Computed values

The (010) facet of Y2ScGaN4 (space group C2/m) (6.5 Å thick layer) was studied in r²SCAN, where its nearest-neighbor distance averaged over all atoms equals 2.028 Å, its geometric slab thickness excluding atomic radii equals 5.540 Å and its shortest interatomic contact equals 1.781 Å.

Within GW (G₀W₀@r²SCAN), an atomically thin sheet of TeSe2 (space group C2/m) (N = 3 layers) is found to have a calculated bandgap of 1.33 eV.

Within HSE06, a (100) surface slab of HfNbAg (ca. 8 Å thick, outermost silver exchanged for gold) is found to have a DOS near EF (about ±0.2 eV) of 0.590 states/eV per atom.

Co6Ga5Al (space group Cmmm) was studied in HSE06, where its calculated bandgap equals 0.00 eV.

A neutral Ga vacancy (site 4 of 6) in InGa6AlP8 (space group P1) (32-atom cell, from the pure elements) was studied in SCAN+rVV10 (remark: doubtful: it includes the strain energy of another functional's geometry), where its defect formation energy equals 3.02 eV.

A neutral tellurium-site vacancy (V_Te) in MoCu3Te4 (space group P-43m) (32-atom cell, chemical potentials of the pure elements) was studied in PBEsol, where its defect formation energy equals 2.80 eV.

Pb substituting for Au in beta-Ti3Au (space group Pm-3n) (1 in 8) was studied in OFR2, where its DOS near EF (about ±0.4 eV) equals 1.033 states/eV per atom.

Within r²SCAN, tungsten incorporated on the zirconium sublattice (W_Zr) (15-fold site) in Zr3AlN (space group Cmcm) (1 out of 18) is found to have a DOS near EF (about ±0.4 eV) of 0.504 states/eV per atom.

A neutral tellurium-site vacancy (V_Te) (site 3 of 4) in Cd2HgSeTe2 (space group P3m1) (36-atom supercell) was studied in HSE06, where its calculated largest eigenvalue gap in the neighborhood of the Fermi level equals 0.939 eV and its calculated ε(lowest unoccupied) − ε(highest occupied) equals 0.939 eV.

Within r²SCAN+SOC, Ba4Ag3Cu (space group Pmm2) is found to have a DOS near EF (about ±0.4 eV) of 0.736 states/eV per atom.

Within PET-OMAD-S (machine-learned potential), the (10-10) facet of Pd7Cu4Ga (space group P-3m1) (3.7 Å thick layer) is found to have a surface energy γ of 1.80 J m-2.

Li2Cd2Ti (space group P4/m) was studied in SevenNet-0 (machine-learned potential), where its mean atomic volume equals 17.9 A^3/atom.

Zirconium incorporated on the calcium sublattice (Zr_Ca) in CaWO4 (space group C2/c) (1 out of 4) was studied in B1WC (remark: doubtful: the moment doesn't fit the electron count, so bands are partly filled on this k-mesh), where its calculated largest eigenvalue gap in the neighborhood of the Fermi level equals 3.128 eV, its calculated ε(lowest unoccupied) − ε(highest occupied) equals 0.000 eV, its M_tot per cell equals 1.5 μ_B and its largest local spin magnetic moment μ_spin equals 0.735 μ_B.

Within PET-OMat-S (machine-learned potential), rhodium incorporated on the indium sublattice (Rh_In) in Ni3In (space group P63/mmc) (1 out of 6) is found to have an energy of substitution of 0.55 eV.

Co7Pt (space group Fm-3m) was studied in PBEsol+DMFT, where its highest long-lived on-site d-electron moment in the paramagnetic (PM) phase equals 1.086 μ_B and its largest unscreened (instantaneous) d-shell local moment equals 1.727 μ_B.

A neutral O vacancy in SrTiO3 (space group R-3c) (40-atom cell) was studied in r²SCAN (remark: doubtful: the moment doesn't fit the electron count, so bands are partly filled on this k-mesh), where its calculated largest eigenvalue gap in the neighborhood of the Fermi level equals 1.749 eV and its calculated ε(lowest unoccupied) − ε(highest occupied) equals 0.000 eV. Experimentally, undoped SrTiO3 (cubic perovskite, Pm-3m) has a band gap of 3.25 eV.